DFT results

Ni3MgO4 (space group Pm-3n) by DFT-PBEsol (remark: doubtful: it includes the strain energy of another functional's geometry) => energy of formation -1.35 eV per atom
ScBN2 (space group P4/mmm), 6 GPa by MS2 => density of states within about 0.2 eV of the Fermi level 0.164 states/eV per atom, mean Fermi velocity 4.446 10⁵ m/s
HfZr2NbSe8 (space group R3m), 4 GPa by PET-OMAD-S (machine-learned potential) => volume 19.7 Å³ per atom
Ti2C (space group Fd-3m), +0.5% biaxial strain in the (001) plane by DFT (LDA) => calculated band gap 0.00 eV